DFT results

Crystal  Space group  Case  Method  Remark  Initial-state O 1s BE shift vs. pristine bulk (one atom, 0.9 Å from defect center) [eV]  Initial-state O 1s BE shift vs. pristine bulk (one atom, 2.3 Å from defect center) [eV]  Initial-state O 1s BE shift vs. pristine bulk (one atom, 2.5 Å from defect center) [eV]  Initial-state ΔE_B(O 1s), defective minus perfect crystal, for a single atom 2.7 Å from the defect centre (lower signed value of 2 site types there) [eV]  O 1s BE shift vs. defect-free bulk in the initial-state approximation (single atom 2.7 Å from the defect centre, higher-valued of 2 environments at this distance) [eV]  Initial-state O 1s BE shift vs. pristine bulk (one atom, 2.8 Å from defect center) [eV]
alpha-quartz SiO2  P3221  vacancy of O next to a vacancy of Si, charge 0  r2SCAN  such values missed their lab check; the pair came apart as it relaxed  0.15  1.64  0.19  -0.07  1.55  -0.28